According to DFT (r2SCAN), Zr₁₂C₈S₅ [No. 160] has a net magnetization of 0.00 μ_B/atom.

At the HSEsol level, Mg₂₃SnTe₁₈S₆ [No. 38] shows a net magnetization of 0.00 μ_B/atom.

According to r2SCAN+D4, Sc4Se3SCl4 [P3m1] has a net magnetization of 0.00 μ_B/atom.

At the r2SCAN+U level, CaNdNiTaO₆ [No. 7] (remark: 4f moments left out) shows a net magnetization of 0.00 μ_B/atom.

According to DFT (r2SCAN), gadolinium oxide [No. 167] has a net magnetization of 0.00 μ_B/atom.

At the hybrid DFT (HSE06) level, titanium pyroarsenate [No. 14] shows a net magnetization of 0.00 μ_B/atom.

According to DFT (r2SCAN), MgNb₈Ge₄C₆ [No. 10] has a net magnetization of 0.00 μ_B/atom.

According to r2SCAN+rVV10, Pt₂Te₃S [No. 164] has a net magnetization of 0.00 μ_B/atom.